Calculated properties

[a mean-field microkinetic model on r2SCAN+rVV10//rev-vdW-DF2 (worse than guessing on published processes)] thermal ALD of TiSi2 on Si/Ti-terminated C54-TiSi2(131) (axes a < b < c) from Ti(N(CH3)2)2Cl2, then Si3H8, doses: 10 Pa for 2 s then 100 Pa for 10 s, with 5 s purges (remark: this model missed its lab check; growth from the precursor alone may be false; the model has no sink for the precursor's carbon, so any that stays limits growth; saturation is unsure, as dense layers rebuild the surface; no growth of TiSi2, with solid SiC favoured; that may be false, as this functional puts deposition too far uphill): net areal density of Si atoms added per cycle at 100 °C = 0.00 atoms/nm², net areal density of Ti atoms added per cycle at 100 °C = 0.00 atoms/nm², net areal density of Si atoms added per cycle at 200 °C = 0.00 atoms/nm², net areal density of Ti atoms added per cycle at 200 °C = 0.00 atoms/nm²
[a mean-field microkinetic model on rev-vdW-DF2 (worse than guessing on published processes)] ZrSi2 by thermal ALD from ZrBr4 (first pulse) and SiH3N(CH3)2 (second pulse) on the Si-terminated ZrSi2(021) surface (axes c < a < b), doses: 10 Pa for 2 s then 100 Pa for 10 s, with 5 s purges (remark: this model missed its lab check; some by-products' volatility is assumed; saturation is unsure, as dense layers rebuild the surface; no growth of ZrSi2, with solid C favoured; that may be false, as this functional puts deposition too far uphill): net areal density of Si atoms added per cycle at 200 °C = 0.00 atoms/nm², net areal density of Zr atoms added per cycle at 200 °C = 0.00 atoms/nm², net areal density of Si atoms added per cycle at 300 °C = 0.00 atoms/nm², net areal density of Zr atoms added per cycle at 300 °C = 0.00 atoms/nm², net areal density of Si atoms added per cycle at 400 °C = 0.21 atoms/nm², net areal density of Zr atoms added per cycle at 400 °C = 0.10 atoms/nm²